Computed values

[r2SCAN+rVV10] tetragonal CdBaSb2 (P4/nmm): calculated band gap = 0.00 eV
[HSE06] orthorhombic PbCsSF (Pmn21): calculated band gap = 2.30 eV
[r2SCAN] chalcopyrite cadmium tin diarsenide (I-42d): volume = 28.4 Å³/atom
[r2SCAN+rVV10] tetragonal TiCs2OF4 (P4mm): density = 3.99 g/cm³, energy above competing phases = -8 meV/atom, cohesive energy = 5.01 eV/atom
[r2SCAN] Mg3BN3 (P63/mmc): density = 2.41 g/cm³, energy above competing phases = 16 meV/atom, cohesive energy = 4.71 eV/atom; vs experimental value: density = 2.4 g/cm³ (hexagonal, Mg3BN3(I), low-pressure phase, calculated from lattice parameters)
[r2SCAN+rVV10] tetragonal Li4Na2S3 (I4/mmm): energy of formation = -1.44 eV/atom
[r2SCAN+rVV10] monoclinic H5O2F (P21): energy of formation = -1.23 eV/atom
[r2SCAN] cubic Al7CuPt4 (P-43m): calculated band gap = 0.00 eV
[vdW-DF3-opt2] MgGaCl3 (R-3): density = 2.62 g/cm³, energy above competing phases = 34 meV/atom
[PBEsol] hexagonal PdBaSb (P-6m2): resistivity at 300 K of a square wire 8 nm wide = 36.0 μΩ cm
[HSE06] monoclinic ThAg2Tl2Te4 (C2/m): calculated band gap = 1.40 eV
[r2SCAN] orthorhombic zinc hydroxide fluoride (Pnma): least direct gap in r2SCAN, from whose bands the model starts = 3.40 eV
[r2SCAN] orthorhombic PtPd3Ca2As3 (Imm2): volume = 19.7 Å³/atom
[r2SCAN+rVV10, from the elastic constants] hexagonal KRbTe2 (P63/mmc): longitudinal sound speed of a polycrystal = 2.52 km/s, shear sound speed of a polycrystal = 1.37 km/s, Debye temperature from the elastic constants = 128 K
[r2SCAN] tetragonal zinc aluminum telluride (I-4): energy of formation = -0.58 eV/atom
[HSE06] monoclinic NbLi5O5 (C2/m): calculated least direct gap = 4.77 eV
[PBEsol, harmonic] tetragonal PtLiH2 (P4/mmm), element: H: lowest optical phonon at Γ (negative if imaginary) by PBEsol = 237 cm⁻¹, highest phonon at Γ without the LO shift by PBEsol = 1596 cm⁻¹, lowest phonon among the waves that double the cell (negative if imaginary) by PBEsol = 61 cm⁻¹, most imaginary phonon (negative, or 0 if there is none) by PBEsol = 0 cm⁻¹, top of the phonon spectrum by PBEsol = 1862 cm⁻¹, mean phonon frequency by PBEsol = 550 cm⁻¹
[r2SCAN] hexagonal SnNaP (P63mc): calculated least direct gap = 1.56 eV
[r2SCAN] tetragonal Pd2BaAsP (I4/mmm): density = 7.37 g/cm³, energy above competing phases = 15 meV/atom, cohesive energy = 4.16 eV/atom, states at Fermi level = 0.32 per eV per atom
[a learned potential, Reuss's bound at 300 K, on a structure that the potential relaxed and DFT didn't] orthorhombic Zr2MnLi4Br12 (Cmmm): Reuss bulk modulus at 300 K by a learned potential = 19.5 GPa
[PBEsol] HoAg2Al (Fm-3m): mean linear thermal expansion at 300 K in the full quasi-harmonic approximation by PBEsol = 20.2 10⁻⁶/K, share of the other modes' expansion at 300 K that stiffening modes cancel, by PBEsol = 0.0 %, mismatch with 21 × 10⁻⁶/K of the mean linear thermal expansion at 300 K by PBEsol = 3.5 10⁻⁶/K
[a calculation of effective masses (r2SCAN on HSE06+D3's structure, without spin-orbit coupling)] NaTaTe2 (P63/mmc): mean hole mass = 0.50 mₑ, density-of-states mass of the electrons = 1.48 mₑ, electron mass in the lightest direction = 0.32 mₑ, electron mass in the heaviest direction = 0.54 mₑ, electrons' distance to the next band at their edge = 0.76 eV, density-of-states mass of the holes = 1.91 mₑ
[r2SCAN] tetragonal lithium fluoroborate (I41/a): net moment = 0.00 μB/atom
[HSE06] Ge(OH)F (P212121): calculated band gap = 3.84 eV